| compound | symmetry | case | functional | remark | fraction of the mode's kinetic energy on an N atom 2.33 Å from the defect's F (larger fraction of 2 such atoms) | normalized kinetic energy distribution (KED) weight of the N atom contributing most to the mode out of 3 nearby | fraction of the mode's kinetic energy on an N atom 2.33 Å from the defect's F (smaller fraction of 2 such atoms) | fractional contribution of a nearby nitrogen atom to the kinetic energy of the mode (2nd highest of 3 such contributions) | normalised kinetic energy distribution (KED) weight of the N atom contributing 3rd most to the mode out of 3 nearby | mode kinetic energy fraction on the defect F |
|---|---|---|---|---|---|---|---|---|---|---|
| wurtzite GaN | P63mc | Ca on Ga's site next to interstitial F, charge -2, Cs symmetry, local vibrational mode: the 4th highest of 8 found about its light atoms, mostly of atoms other than the defect's F, in a phonon gap | r2SCAN | further local modes may be missing | 0.20 | 0.19 | 0.14 | 0.08 | 0.05 | 0.03 |